Rb4TeSe in P4/mmm by HISS+SOC -> theoretical minimum direct band gap 2.717 eV